First-principles data

Compound	Symmetry	Case	Functional	Remark	Result	expt.
WNbSe₄	Cm	two-dimensional (2D) nanosheet, 2 layers	rev-vdW-DF2	-	workfunction 5.59 eV	-
Ni₂Co₂W₃Mn	Fmm2	-	MACE-MPA-0 (machine-learned potential)	-	VRH shear modulus G 98.29 GPa; Young's modulus (Voigt–Reuss–Hill average) 258.8 GPa; max. Γ phonon freq. (computed cell) 238.7 cm⁻¹	-
Cu₂Ru₅NbTa₆	Pm	Cu(Ru) (q = 0) (site 5 of 5), 28-atom cell, from the pure elements	r²SCAN	doubtful: it includes the strain energy of another functional's geometry	formation energy E_f 1.29 eV	-
ordered Sn₀.₅Si₀.₅S₀.₅Te₀.₇₅Se₀.₇₅	-	two-dimensional (2D) nanosheet	PBEsol	-	⟨d_NN⟩ 2.492 angstrom; thickness between the outermost atoms 3.527 angstrom; a 7.314 angstrom; b 7.371 angstrom; mean interatomic distance between selenium and its 3 nearest neighbouring atoms 2.590 angstrom; mean interatomic distance between tellurium and its 3 nearest neighbouring atoms 2.794 angstrom	-
Sn₂GeSe₆	P3̄1m	two-dimensional (2D) nanosheet, 2 layers	HSE06@PBE	-	electron affinity (EA) 5.35 eV	-
(1 0 0)-oriented Cu2Sb-type manganese aluminum germanide surface	-	5.8 Å film	PBEsol	-	γ_surf 1.72 J/m²	-
(0 1 0)-oriented ordered Ge₀.₅Si₀.₅O₂ surface	Cmmm	9.2 Å film	MS2	doubtful: it includes the strain energy of another functional's geometry	γ_surf 1.28 J/m²	-
(112̄0)-oriented AlBN₂ surface	P3m1	8.6 Å film	HSE06	-	calculated electronic band gap 3.80 eV	-
Ga2AlAs3	P2	Si substituting for As (next to 2 Al and 2 Ga), 1 in 12	PBEsol	doubtful: it includes the strain energy of another functional's geometry	substitution energy E_sub 1.69 eV	-
HfCd₂SiO₆	Cm	-	HSE06@PBE	-	calculated electronic band gap 3.60 eV	-
(0 0 1)-oriented scheelite-type yttrium arsenate surface	I4₁/a	11.1 Å film	LAK	-	calculated electronic band gap 4.70 eV	-
SnGe	Pmm2	(100) surface, 15.3 Å film, hydrogen-capped	PBE	-	film thickness t between the outermost non-hydrogen atom centers 13.27 angstrom; closest contact distance among atoms other than hydrogen 2.492 angstrom	-
(0 0 1)-oriented CrB-type zirconium monosilicide surface	-	17.0 Å film	LDA	-	workfunction 3.82 eV	-
Al₂LuLaO₆	R3	-	PBE	-	relative permittivity ε_r (electronic contribution, averaged over directions) 4.249; long-wavelength refractive index n_∞ averaged over polarisation directions 2.061; birefringence (n_e − n_o) -0.046	-
ScGaO3	R3c	neutral Li interstitial, 40-atom cell, from the pure elements	LDA	doubtful: it includes the strain energy of another functional's geometry	formation energy E_f 0.86 eV	-
ordered MgS₀.₅Se₀.₅	R3m	-	LDA	-	calculated maximum gap around the Fermi energy 2.509 eV; calculated E_gap (HOMO-LUMO) 2.509 eV	-
(0 1 0)-oriented GaIn₂As₂Sb surface	Imm2	6.4 Å film	HSE06+D3(BJ)	-	electron affinity (EA) 4.08 eV	-
MoAs2	C2/m	(100) surface, 7.9 Å film	LDA	-	density of states within about 0.2 eV of the Fermi energy 0.666 states/eV per atom	-
VNbC₂	R3̄m	Nᵢ (q = 0), 28-atom cell, from the pure elements	PBE	doubtful: it includes the strain energy of another functional's geometry	formation energy E_f 2.95 eV	-
(0 1 0)-oriented oP10-iron tetraboride surface	-	7.9 Å film	LDA	doubtful	workfunction 6.06 eV	-
(1 1 0)-oriented thortveitite-type zinc pyrovanadate surface	-	10.1 Å film	PET-MAD-S 1.6 (machine-learned potential)	-	γ_surf 0.48 J/m²	-
(112̄0)-oriented ordered Ba₀.₅Ca₀.₅Ga₂P₂ surface	P3̄m1	7.9 Å film	PBE	-	electron affinity (EA) 3.13 eV	-
ordered In₀.₄Al₀.₆As	R3m	-	PBEsol	-	effective mass of electrons 0.06 mₑ	-
CdHgSSe	R3m	neutral Cd interstitial, 28-atom cell, from the pure elements	r²SCAN	doubtful: it includes the strain energy of another functional's geometry	formation energy E_f 0.84 eV	-
SnZrGeSiO₈	P1̄	-	MACE-MPA-0 (machine-learned potential)	doubtful: the cell and its end members may not have kept one structure	formation energy referenced to the P1̄ phases of SnGe₂SiO₈ and Zr₂SnSiO₈ 8.736 meV per atom	-
AlW₂Mo	Imm2	-	EAM (force field)	-	VRH shear modulus G 91.61 GPa; Young's modulus (Voigt–Reuss–Hill average) 243.3 GPa; max. Γ phonon freq. (computed cell) 323.6 cm⁻¹; formation energy referenced to the Immm phases of Mo₃Al and W₃Al 4.944 meV per atom; ν_H 0.328; polycrystalline longitudinal sound velocity 5.355 km/s	-
CuAuTi₂	P4mm	-	PET-OMAD-S (machine-learned potential)	without LO-TO splitting	highest phonon wavenumber at q = 0 (without LO–TO splitting) 294 cm⁻¹	-
(1 1 0)-oriented cubic cadmium sulfide surface	F4̄3m	16.8 Å film	HSE06@PBE	-	calculated electronic band gap 2.22 eV	bulk CdS (sphalerite, F-43m): band gap 2.42 eV (298 K)
Si4C3Sn	Pm	-	r²SCAN	-	density of states within about 0.4 eV of the Fermi energy 0.225 states/eV per atom	-
fluorite-type PtAl2	Fm-3m	(111) surface, 3.4 Å film	PBE	-	workfunction 4.32 eV	-
ordered W₀.₅Mo₀.₅Si₂	P2₁/m	-	PBE	-	density of states within about 0.4 eV of the Fermi energy 0.128 states/eV per atom	-
(0 0 1)-oriented rock-salt niobium carbide surface	Fm3̄m	8.9 Å film	MEAM (force field)	-	γ_surf 2.45 J/m²	NbC (Fm-3m): mean surface energy 2.35 J/m²